When a vacancy of Ge in zinc-blende SiGe [F-43m] (an ordered alloy, charge -2, spin 1, about D2d symmetry, nucleus: Ge with 4 Si at 2.40 to 2.43 Å, 2.43 Å from the atom with the most spin, mean of 8 alike) is calculated with hybrid DFT (HSE06) (remark: a lower, rearranged state exists; the state is in doubt; the isotropic part lacks core polarization), the ⁷³Ge Fermi contact hyperfine interaction is -1.55 MHz and the ⁷³Ge axial hyperfine parameter b (defined by A∥ = a + 2b) is -0.53 MHz.
When V_Ge in diamond-cubic germanium [Fd-3m] (at the measured lattice, charge -2, spin 1, about C3v symmetry, nucleus: Ge with 4 Ge at 2.46 to 2.52 Å, 4.44 Å from the atom with the most spin, mean of 3 alike) is calculated with PBEsol on HSE06 geometries (remark: the ground state is unsure; probably depends on the cell's size; sensitive to the k-mesh; the isotropic part lacks core polarization), the ⁷³Ge Fermi contact hyperfine interaction is -2.88 MHz and the ⁷³Ge axial hyperfine parameter b (defined by A∥ = a + 2b) is -0.45 MHz.